DFT results

compound & space group & functional & remark & theoretical band gap [eV] \\
\hline
Sm3ErO6 & R-3 & DD-r²SCANH & 4f levels left out & 6.7 \\